Q: What does HSE06 give for Ni2TiS3 (P21/m)?
A: The maximum absolute local magnetic moment on Ni (atomic-sphere integration) is 0.95 μ_B.

Task: estimate the HSE06 result for BaV$_{3}$(BO$_{3}$)$_{4}$ (No. 1).
Answer: maximum absolute local magnetic moment on V (atomic-sphere integration) 1.50 μ_B

Task: estimate the HSE06 result for CaLa7Sc8O24 (Pm).
Answer: maximum absolute local magnetic moment on O (atomic-sphere integration) 0.12 μ_B

Q: What does HSE06 give for MgCo$_{3}$MnO$_{8}$ (No. 5)?
A: The maximum absolute local magnetic moment on Mn (atomic-sphere integration) is 2.65 μ_B and the maximum absolute local magnetic moment on Co (atomic-sphere integration) is 1.06 μ_B.

Task: estimate the HSE06 result for KCo(CO$_{3}$)(PO$_{4}$) (No. 2).
Answer: maximum absolute local magnetic moment on Co (atomic-sphere integration) 1.13 μ_B

Task: estimate the HSE06 result for AmV$_{2}$O$_{5}$ (No. 59).
Answer: maximum absolute local magnetic moment on Am (atomic-sphere integration) 5.61 μ_B and maximum absolute local magnetic moment on V (atomic-sphere integration) 1.03 μ_B

Task: estimate the HSE06 result for Tl$_{4}$CaMn$_{3}$F$_{12}$ (No. 229).
Answer: maximum absolute local magnetic moment on Mn (atomic-sphere integration) 4.23 μ_B

Q: What does HSE06 give for BaLaFeTiO$_{6}$ (No. 216)?
A: The maximum absolute local magnetic moment on Fe (atomic-sphere integration) is 4.03 μ_B.

Task: estimate the HSE06 result for Ba$_{3}$BiFe$_{2}$O$_{9}$ (No. 164).
Answer: maximum absolute local magnetic moment on Fe (atomic-sphere integration) 3.82 μ_B

Q: What does HSE06 give for La$_{2}$UZrN$_{4}$ (No. 10)?
A: The maximum absolute local magnetic moment on U (atomic-sphere integration) is 0.94 μ_B.

Q: What does HSE06 give for Cs2MgNiCl6 (P-3m1)?
A: The maximum absolute local magnetic moment on Ni (atomic-sphere integration) is 1.69 μ_B.

Task: estimate the HSE06 result for CsRb2CrF6 (P-1).
Answer: maximum absolute local magnetic moment on Cr (atomic-sphere integration) 2.44 μ_B

Task: estimate the HSE06 result for Ba$_{3}$CrNb$_{2}$O$_{9}$ (No. 164).
Answer: maximum absolute local magnetic moment on Cr (atomic-sphere integration) 2.38 μ_B and maximum absolute local magnetic moment on Nb (atomic-sphere integration) 0.21 μ_B

Task: estimate the HSE06 result for CuMnCrO$_{4}$ (No. 74).
Answer: maximum absolute local magnetic moment on Mn (atomic-sphere integration) 3.05 μ_B, maximum absolute local magnetic moment on Cr (atomic-sphere integration) 2.46 μ_B and maximum absolute local magnetic moment on Cu (atomic-sphere integration) 0.22 μ_B

Task: estimate the HSE06 result for Ag$_{6}$TeF$_{12}$ (No. 148).
Answer: maximum absolute local magnetic moment on Ag (atomic-sphere integration) 0.21 μ_B

Task: estimate the HSE06 result for TlAg$_{2}$(CO$_{3}$)$_{2}$ (No. 2).
Answer: maximum absolute local magnetic moment on Ag (atomic-sphere integration) 0.18 μ_B and maximum absolute local magnetic moment on O (atomic-sphere integration) 0.12 μ_B